Computed values

crystal; symmetry; method; remark; result
Ag1 Al1 Ge1 S3 Se1; P1; HSE; doubtful; direction-averaged hole mass mh (harmonic mean) 1.313 m0
ZnSiN2; R3m; MS2; -; direction-averaged hole mass mh (harmonic mean) 0.586 m0
Mg4 Ra2 S1 Se5; C2; GGA-PBEsol; -; "direction-averaged hole mass mh (harmonic mean) 0.365 m0; isotropic shear modulus μ (Hill approximation) 26.58 GPa; Hill-averaged Young's modulus 67.55 GPa; maximum zone-centre vibrational frequency of the computational cell 292.9 cm^-1; mixing energy relative to RaMg2S3 and RaMg2Se3 in the Immm structure 1.383 meV per atom; ν_VRH 0.271"
Ge2 P3 Sb1 Zn2; C2; r²SCAN; -; direction-averaged hole mass mh (harmonic mean) 0.183 m0
Hg2 P4 Si1 Sn1; I-4; r²SCAN; -; direction-averaged hole mass mh (harmonic mean) 0.185 m0
Al4 Cd1 P4 Se1; R3m; optB86b-vdW; -; direction-averaged hole mass mh (harmonic mean) 0.461 m0
Cu2Al2S2TeSe; P1; r²SCAN; -; "direction-averaged hole mass mh (harmonic mean) 0.490 m0; maximum zone-centre vibrational frequency of the computational cell 419.8 cm^-1; mixing energy relative to CuAlSTe and CuAlSSe in the Cc structure 9.143 meV per atom"
Al2 As2 B1 P1; P3m1; LDA (VWN); -; direction-averaged hole mass mh (harmonic mean) 0.237 m0
Ag1 Te2 Y1; P212121; r²SCAN; -; direction-averaged hole mass mh (harmonic mean) 0.430 m0
Ba2CaB2SeS5; Cm; r²SCAN; -; "direction-averaged hole mass mh (harmonic mean) 0.842 m0; maximum zone-centre vibrational frequency of the computational cell 851.2 cm^-1; mixing energy relative to Ba2CaB2S6 and Ba2CaB2Se6 in the C2/m structure 0.243 meV per atom"
Al1 P1 S1 Se3; P1; r²SCAN; doubtful; direction-averaged hole mass mh (harmonic mean) 0.879 m0
N3 Y1 Zn3; P63/mmc; SOGGA11; -; direction-averaged hole mass mh (harmonic mean) 0.382 m0
Ge1 S4 Si1; I-4; TASK; -; direction-averaged hole mass mh (harmonic mean) 1.290 m0
As1 Nb1 Ru1; F-43m; r²SCAN; -; direction-averaged hole mass mh (harmonic mean) 0.602 m0
Cd1 Mg2 Te4 Zn1; I-42m; r²SCAN; -; direction-averaged hole mass mh (harmonic mean) 0.334 m0
Zn2GaBiO6; R3; rSCAN; -; direction-averaged hole mass mh (harmonic mean) 2.352 m0
Ba1 Ca2 Si2 Sr1; Pmn21; TPSS; -; direction-averaged hole mass mh (harmonic mean) 0.409 m0
Hg2 Mg1 S1 Se2; Cmc21; r²SCAN; -; direction-averaged hole mass mh (harmonic mean) 0.266 m0
Na4Ag2PSb; Amm2; LDA; -; direction-averaged hole mass mh (harmonic mean) 0.389 m0
Bi1 O4 Sb1; Cm; r²SCAN; -; direction-averaged hole mass mh (harmonic mean) 1.238 m0
As2 Ca2 K1 Rb1; P4mm; GGA-PBEsol; -; "direction-averaged hole mass mh (harmonic mean) 0.950 m0; isotropic shear modulus μ (Hill approximation) 10.56 GPa; Hill-averaged Young's modulus 27.49 GPa; stiffness matrix element C11 47.34 GPa; stiffness matrix element C12 4.26 GPa"
Au1 Cs1 Mg1 Se2; P2/c; r2SCAN+D3(BJ)+SOC; doubtful; direction-averaged hole mass mh (harmonic mean) 0.544 m0
BiScSeTe2; R-3m; LDA; -; direction-averaged hole mass mh (harmonic mean) 0.299 m0
Mo1 Re2 S5 Se1; Cm; r²SCAN; -; direction-averaged hole mass mh (harmonic mean) 1.614 m0